rev-vdW-DF2 gives CaLaIr (Pnma) a DOS near EF (about ±0.4 eV) of 0.604 states/eV per atom.
SG4 predicts that a substitutional silver impurity at the palladium site in Y3Pd2Al7 (R-3m) (1 in 8) has a DOS near EF (about ±0.4 eV) of 0.481 states/eV per atom.
PBEsol predicts that a neutral niobium-on-zirconium antisite (site 1 of 3) in Zr3NbAl2C2 (P3m1) (32-atom cell) has a DOS near EF (about ±0.4 eV) of 0.403 states/eV per atom.
HSE12s gives a neutral vacancy on the tungsten sublattice in WFePd6 (P4/mmm) (32-atom cell) a DOS near EF (about ±0.4 eV) of 0.290 states/eV per atom, a spin polarisation near the Fermi level of -12.17 %, a total magnetic moment per cell of 17.91 Bohr magnetons and a highest spin moment of any atom of 4.127 Bohr magnetons.
PBEsol gives a substitutional cadmium impurity at the silver site (8-fold site) in La4Ag3Cu (P4/mmm) (1 in 12) a DOS near EF (about ±0.4 eV) of 1.059 states/eV per atom.
r2SCAN+SOC predicts that a substitutional niobium impurity at the tantalum site (next to 3 Ge, 5 Si, 2 Ta and 2 Ti) in Ta2Ti6Si5Ge3 (Pm) (1 in 4) has a DOS near EF (about ±0.4 eV) of 0.545 states/eV per atom.
MS-B86bl gives Sc2ZrAl5 (I4/mmm) a DOS near EF (about ±0.4 eV) of 0.492 states/eV per atom.
optB86b-vdW gives Mo2V2S7Se (P1) a DOS near EF (about ±0.4 eV) of 0.567 states/eV per atom.